DFT results

Ge$_{3}$Pb$_{2}$C$_{3}$ (P$\bar{6}$m2, hexagonal)
functional: rev-vdW-DF2
formation energy per atom: 2.00 eV per atom

Sr$_{2}$Ca$_{2}$AsBiO (I4mm, tetragonal)
functional: GGA-PBEsol
formation energy per atom: -1.69 eV per atom

W$_{2}$MoS$_{2}$Se$_{2}$Te$_{2}$ (P3m1, trigonal)
functional: r2SCAN meta-GGA
remark: doubtful: it includes the strain energy of another functional's geometry
formation energy per atom: -0.56 eV per atom

Mo$_{2}$NbW$_{5}$ intermetallic (Cmmm, orthorhombic)
functional: PET-MAD-S 1.6 (machine-learned potential)
formation energy per atom: -0.01 eV per atom

SrLiP (P63/mmc)
functional: GGA-PBEsol
formation energy per atom: -1.00 eV per atom

Rb$_{2}$ZnF$_{2}$I$_{2}$ (I4/mmm, tetragonal)
functional: SevenNet-0 (machine-learned potential)
formation energy per atom: -1.82 eV per atom

Rb$_{2}$I$_{3}$BrF$_{2}$ (I4mm, tetragonal)
functional: PET-MAD-S 1.6 (machine-learned potential)
formation energy per atom: -1.58 eV per atom

MgZnLa$_{2}$In$_{2}$ intermetallic (Cmcm, orthorhombic)
functional: GGA-PBEsol
remark: doubtful: it relaxed to a cell whose proportions differ from the given one's by over 8%
formation energy per atom: -0.34 eV per atom

FeNiB2 (Amm2)
functional: SevenNet-0 (machine-learned potential)
formation energy per atom: -0.31 eV per atom

manganese ruthenium antimonide MnRu$_{2}$Sb (Fm$\bar{3}$m, cubic)
functional: r2SCAN-L
formation energy per atom: -0.17 eV per atom

HfNb$_{2}$Si$_{2}$C$_{5}$ (P3m1, trigonal)
functional: r2SCAN meta-GGA
formation energy per atom: -0.09 eV per atom

Ta$_{2}$Re$_{2}$S$_{5}$Te$_{3}$ (P3m1, trigonal)
functional: rev-vdW-DF2
formation energy per atom: -0.57 eV per atom

AgAu$_{2}$Sn$_{4}$ intermetallic (R$\bar{3}$m, rhombohedral)
functional: r2SCAN meta-GGA
formation energy per atom: -0.04 eV per atom

lutetium copper phosphide LuCuP$_{2}$ (P4/nmm, tetragonal)
functional: GGA-PBEsol
formation energy per atom: -0.91 eV per atom

TiHf2S3Se3 (R3)
functional: r2SCAN+rVV10
formation energy per atom: -1.62 eV per atom

niobium vanadium carbide NbV$_{2}$C (Cmcm, orthorhombic)
functional: rev-vdW-DF2
formation energy per atom: -0.39 eV per atom

BaLa$_{2}$Ir intermetallic (R$\bar{3}$m, rhombohedral)
functional: GGA-PBEsol
formation energy per atom: -0.38 eV per atom

PS$_{2}$ (C2, monoclinic)
functional: PET-MAD-S 1.6+D3(BJ) (machine-learned potential)
formation energy per atom: -0.20 eV per atom

SrAuBi (I41md)
functional: r2SCAN+SOC
remark: doubtful: it includes the strain energy of another functional's geometry
formation energy per atom: -0.74 eV per atom

AsCu$_{3}$ (Pm$\bar{3}$m, cubic)
functional: OFR2
formation energy per atom: 0.05 eV per atom
observed: AsCu3 (phase not stated): formation enthalpy = -2.8 kcal/mol (298 K)

Ba$_{8}$Cu$_{3}$Au$_{3}$Zn$_{2}$ intermetallic (Fmm2, orthorhombic), Fmm2 order with 25% unlike pairs
functional: HSE06 hybrid DFT
remark: doubtful: it includes the strain energy of another functional's geometry
formation energy per atom: -0.31 eV per atom

Zr$_{2}$Ru$_{3}$PdSi$_{2}$Ge (Amm2, orthorhombic)
functional: PET-OMat-S (machine-learned potential)
formation energy per atom: -0.69 eV per atom

TaW$_{2}$SiGe (Pmc2$_{1}$, orthorhombic)
functional: BEEF-vdW
remark: doubtful: it includes the strain energy of another functional's geometry
formation energy per atom: 0.04 eV per atom

VSCl (C2/m)
functional: DFT-LDA
remark: doubtful: it includes the strain energy of another functional's geometry
formation energy per atom: -1.30 eV per atom

Cu$_{2}$GeS$_{3}$ (copper germanium sulfide) (Imm2, orthorhombic)
functional: GGA-PBEsol
formation energy per atom: -0.37 eV per atom
observed: Cu2GeS3 (Cc): formation enthalpy = -213.7 kJ/mol (298 K, EMF)

In$_{2}$SSe$_{2}$ (Immm, orthorhombic)
functional: GGA-PBEsol
formation energy per atom: -0.43 eV per atom

Bi2TeSeS (#12)
functional: rev-vdW-DF2
formation energy per atom: -0.38 eV per atom

hafnium antimonide HfSb (P6$_{3}$/mmc, hexagonal)
functional: GGA-PBEsol
formation energy per atom: -0.50 eV per atom

barium lead bromide Ba$_{4}$PbBr$_{10}$ (I4/m, tetragonal)
functional: HSE06 hybrid DFT
formation energy per atom: -2.21 eV per atom

indium aluminum telluride InAlTe$_{3}$ (Pm$\bar{3}$m, cubic)
functional: DFT-LDA
remark: doubtful: it includes the strain energy of another functional's geometry
formation energy per atom: 0.08 eV per atom

Ti3Ni5 (Cmmm)
functional: GGA-PBEsol
formation energy per atom: -0.38 eV per atom

tin cobalt nitride Sn$_{2}$CoN$_{2}$ (I4/mmm, tetragonal)
functional: RPA@PBEsol
remark: doubtful: it includes the strain energy of another functional's geometry
formation energy per atom: 0.61 eV per atom